Computed values

Within B2GP-PLYP-D3(BJ)//ωB97X-D3(BJ), gaseous MePO3H2 (name: methylphosphonic acid) (remark: not checked against measurements) is found to have an adiabatic ionization energy of 10.21 eV.
gaseous Ru(CO)2(CNMe) (name: dicarbonyl(methyl isocyanide)ruthenium) was studied in ωB97M-V//ωB97X-D3(BJ), where its ground-state spin multiplicity equals 1.
gaseous Hf(NMe2)3(dmae) (dmae: 2-dimethylaminoethoxo) was studied in PBE0-D3(BJ), where its dipole moment equals 3.79 D, its HOMO energy equals -5.25 eV, its theoretical HOMO-LUMO gap equals 4.90 eV, its zero-point energy equals 1021.3 kJ/mol, its standard entropy at 298 K equals 664 J/(mol K) and its harmonic wavenumber of the strongest infrared band equals 991 cm-1.
Within ωB97M-V/SMD//B3LYP-D4, the aqueous cleavage of the Nb-N bond of NbO(OH)2-NHNbO(OH)2 (a cluster model of the oxidised surface of a nitride of Nb) by HF (3 further explicit waters, etchant at 1 mol/L, a path on which the metal first binds the new group) (remark: this method missed its lab check; in ωB97M-V/SMD it lies below a neighboring minimum, so is no barrier from that side; the vibrations don't confirm a saddle; includes the metal's uptake of water; the metal may hold too few waters; forms with a further bridge, which can be much lower, were left out) is found to have a Gibbs energy of the first transition state relative to the separated reactants (Nb-F forms and H transfer, 25 °C) of -43.1 kJ/mol.
A surface O atom (bonded to Al, and to Mo of the adsorbate; 0.7 Å above the adsorbate-free surface's top heavy atom) beside intact adsorbed MoF6 on pristine α-Al$_{2}$O$_{3}$(0001) (coverage 0.73 × 10¹⁴ cm⁻²) was studied in r²SCAN ΔSCF on r²SCAN+rVV10 geometries (remark: its lab check passed, but had no case like this; partly dissociated, with a bond stretched by over 18%; at best metastable, as a reacted form is lower; a bond of the surface opens), where its initial-state part of the O 1s shift (relative to the substrate's own line) equals 2.59 eV.
Within CCSD(T)//ωB97X-D3(BJ), gaseous CClBr2I (name: dibromochloroiodomethane) (remark: not checked against measurements) is found to have a vertical electron affinity of 0.86 eV, an adiabatic electron affinity of 1.78 eV and an anion vertical detachment energy of 2.59 eV.
The reaction NH3(g) → NH2* + H* (dissociative adsorption; NH2 goes to the Ga atom and H to the N atom) at two bonded surface atoms (bare Ga and bare N) on clean GaN(10$\bar{1}$0) with its in-plane lattice constants changed by +3.0% (1.40 nm² slab cell) was studied in r²SCAN+rVV10, where its Bader charge of the reacting Ga atom at the transition state equals 1.67 e and its Bader charge of the reacting H atom at the transition state equals 0.49 e.
Within B2GP-PLYP-D3(BJ)//ωB97X-D3(BJ), the gas-phase ion-pair process e⁻ + Fe(O$_{2}$CH)$_{2}$ → Fe(O$_{2}$CH)⁺ + O$_{2}$CH⁻ + e⁻ (remark: not checked against measurements) is found to have a thermochemical threshold energy at 0 K of 8.91 eV.